DFT results

Ni2AuGa [P4/mmm, #123], -2.4% isotropic strain within the (001) plane / PET-OMat-S (machine-learned potential) / lowest optical phonon at the zone centre (negative if imaginary): 88.43 cm⁻¹
ordered K0.5Li0.5AlSi [P4mm, #99] / MACE-MPA-0 (machine-learned potential) / lowest optical phonon at the zone centre (negative if imaginary): 84.39 cm⁻¹
Lu6In3PN2 [C2/m] / DFT (PBEsol) / lowest optical phonon at the zone centre (negative if imaginary): 62.10 cm⁻¹
Ba2MgCdZn2Se6 [C2/m], -0.8% biaxial strain in the (010) plane / DFT (r2SCAN) / lowest optical phonon at the zone centre (negative if imaginary): 41.55 cm⁻¹ / mean electronic relative permittivity: 6.073 / long-wavelength refractive index (mean over directions): 2.464
MgCd2ZnSO3 [Pm], +1.6% uniaxial strain along [010], other dimensions held / SevenNet-0 (machine-learned potential) / lowest optical phonon at the zone centre (negative if imaginary): 62.08 cm⁻¹
Sn3Se4 [Pbam, #55] / DFT (PBEsol) / lowest optical phonon at the zone centre (negative if imaginary): 21.85 cm⁻¹
La2BiO2 [I4/mmm, #139], +2.25% shear deformation between [001] and [100] / DFT (PBEsol) / lowest optical phonon at the zone centre (negative if imaginary): 60.43 cm⁻¹
PdSnF6 [R-3] / PET-MAD-S 1.6 (machine-learned potential) / lowest optical phonon at the zone centre (negative if imaginary): -72.86 cm⁻¹
ordered Ga0.5Al0.5P0.75Sb0.25 [C2, #5] / GFN1-xTB (tight binding) / lowest optical phonon at the zone centre (negative if imaginary): 71.48 cm⁻¹
ZrVSn [I4/mmm] / DFT (PBEsol) / lowest optical phonon at the zone centre (negative if imaginary): 94.53 cm⁻¹
SrRh2SiAs [I4mm, #107] / DFT (PBEsol) / lowest optical phonon at the zone centre (negative if imaginary): 130.8 cm⁻¹ / resistivity from phonons at 300 K (in the basal plane): 39.95 μΩ cm / resistivity from phonons at 300 K (along c): 27.71 μΩ cm / electron-phonon coupling constant λ: 0.365 / electrons' mean free path at 300 K: 5.517 nm
LaSc3O6 [R3, #146] / DFT (PBEsol) / lowest optical phonon at the zone centre (negative if imaginary): 115.6 cm⁻¹ / mean electronic relative permittivity: 4.915 / long-wavelength refractive index (mean over directions): 2.217 / birefringence (extraordinary less ordinary index): -0.081